vdW-DF run on cubic LiYAuTl in F-43m, #216 (remark: without LO-TO splitting) finished: highest-frequency Γ mode without LO–TO splitting = 300 1/cm
HSE06 hybrid DFT run on tetragonal CoPdPt2N in P4/mmm, #123 (remark: doubtful) finished: softest optical mode frequency at q = 0 (negative if unstable) = -172.7 1/cm
AM05 run on tetragonal InAuSn in I4/mmm, #139 finished: density of electronic states g(E) within roughly 0.2 eV on either side of the Fermi level = 0.438 states/eV per atom
mBJ run on monoclinic ScGaAl2N4 in Pm, #6 finished: orientationally averaged effective hole mass (harmonic average) = 2.886 m_e